First-principles data

the gas-phase silylation Ru(C2H5)Cp(CO)2 + SiH4 → Ru(SiH3)Cp(CO)2 + C2H6 by transition-state theory with Eckart tunneling on PW6B95-D3(BJ)//ωB97X-D3(BJ) (remark: not checked against measurements; part of the path wasn't followed, so the barrier may be higher) => decadic logarithm of the reaction rate constant in cm³ per molecule per second at 100 °C in the high-pressure limit -35.0, decadic logarithm of the reaction rate constant in cm³ per molecule per second at 200 °C in the high-pressure limit -30.3, decadic logarithm of the reaction rate constant in cm³ per molecule per second at 300 °C in the high-pressure limit -27.3, decadic logarithm of the reaction rate constant in cm³ per molecule per second at 400 °C in the high-pressure limit -25.1